Crystal, Symmetry, Functional, Remark, E_form [eV/atom]
TlIn₃H₄S₄, "P1, no. 1", HSE06+D3(BJ), -, -0.37
Mn2SiMoC4, P3m1, DFT (LDA), doubtful: it includes the strain energy of another functional's geometry, 0.43
TiIrPtAu, "Pmmm, no. 47", DFT (LDA), -, -0.58
VInBiF₆, "P3, no. 143", DFT-PBEsol, -, -2.17
scandium niobate (ScNbO₄), "C2/m, no. 12", DFT (LDA), -, -3.47
Ti₃SnO₈, "Immm, no. 71", MS-B86bl, -, -2.59
AgCuZnAl, P4mm, DFT-PBEsol, -, -0.12
NaRa₂O₆Cl, "Fm3̄m, no. 225", DFT-HSE06, -, -1.11